Computed values

Q: What does DFT (r2SCAN) give for Sr2Ir3CuAs4 (space group P-4m2)?
A: The unscreened plasma energy of free electrons is 4.01 eV, the least unscreened plasma energy over polarisations is 2.42 eV, the lowest plasmon is 16.41 eV, the plasmonic quality −ε1/ε2 at 633 nm is 0.49, the sunlight absorbed by an opaque piece is 43 % and the daylight through a 10 nm film is 47 %.

Task: estimate the DFT (r2SCAN) result for orthorhombic La3Ni2Pd2Si4 (space group Immm, no. 71).
Answer: unscreened plasma energy of free electrons 3.47 eV, least unscreened plasma energy over polarisations 3.12 eV, lowest plasmon 14.36 eV, plasmonic quality −ε1/ε2 at 633 nm 0.11, sunlight absorbed by an opaque piece 46 % and daylight through a 10 nm film 39 %

Task: estimate the DFT (r2SCAN) result for orthorhombic Hf5ZrIn6 (space group Immm, no. 71).
Answer: unscreened plasma energy of free electrons 5.00 eV, least unscreened plasma energy over polarisations 4.16 eV, lowest plasmon 14.14 eV, sunlight absorbed by an opaque piece 47 %, daylight through a 10 nm film 27 % and width of hyperbolic range 0.00 eV

Q: What does DFT (r2SCAN) give for monoclinic Y6C2S (space group C2/m, no. 12)?
A: The unscreened plasma energy of free electrons is 2.38 eV, the least unscreened plasma energy over polarisations is 1.05 eV, the lowest plasmon is 13.11 eV, the sunlight absorbed by an opaque piece is 56 %, the daylight through a 10 nm film is 49 % and the width of hyperbolic range is 0.00 eV.

Q: What does DFT (r2SCAN) give for rhombohedral Ag2GaAl2 (space group R-3m, no. 166)?
A: The unscreened plasma energy of free electrons is 7.48 eV, the least unscreened plasma energy over polarisations is 6.23 eV, the lowest plasmon is 11.98 eV, the plasmonic quality −ε1/ε2 at 633 nm is 0.97, the sunlight absorbed by an opaque piece is 19 % and the daylight through a 10 nm film is 11 %.

Q: What does DFT (r2SCAN) give for monoclinic Ti4CON2 (space group P2/m, no. 10)?
A: The unscreened plasma energy of free electrons is 5.23 eV, the least unscreened plasma energy over polarisations is 4.03 eV, the lowest plasmon is 12.53 eV, the plasmonic quality −ε1/ε2 at 633 nm is 0.87, the sunlight absorbed by an opaque piece is 36 % and the daylight through a 10 nm film is 48 %.

Q: What does DFT (r2SCAN) give for tetragonal YRh4B4 (space group P42/nmc, no. 137)?
A: The unscreened plasma energy of free electrons is 3.72 eV, the least unscreened plasma energy over polarisations is 3.15 eV, the sunlight absorbed by an opaque piece is 44 %, the daylight through a 10 nm film is 24 % and the mean interband ε2 from 800 to 2500 nm is 31.

Q: What does DFT (r2SCAN) give for orthorhombic NiSnSb (space group Pmn21, no. 31)?
A: The unscreened plasma energy of free electrons is 5.08 eV, the least unscreened plasma energy over polarisations is 3.32 eV, the lowest plasmon is 15.77 eV, the plasmonic quality −ε1/ε2 at 633 nm is 0.07, the sunlight absorbed by an opaque piece is 37 % and the daylight through a 10 nm film is 13 %.